{"compound": "GaN (gallium mononitride)", "system": "vacancy on the Ga sublattice adjacent to the H interstitial, charge -1, spin 1/2, about C1 symmetry, nucleus: N with 3 Ga at 1.93 to 1.94 Å, with the most spin", "method": "r2SCAN on HSE06 geometries", "remark": "in a test radical the isotropic part was over 25% off the all-electron value", "isotropic ¹⁴N hyperfine coupling a [MHz]": 57.7, "axial ¹⁴N hyperfine coupling b (A∥ = a + 2b) [MHz]": 35.9}
{"compound": "interstitial O near the interface of amorphous SiO2 on amorphous InGaZnO4", "system": "1.1 Å into the amorphous InGaZnO4 from interface 2, bonded to 3 In at charge +2, bonded to 1 Ga + 2 Zn at charge -2", "method": "TASK", "remark": "one site in one model; shallow levels aren't counted; the defect moves or rebonds away from this site", "stable charge with the Fermi level at the VBM of amorphous InGaZnO4 [e]": 2, "stable charge with the Fermi level at the CBM of amorphous InGaZnO4 [e]": -2}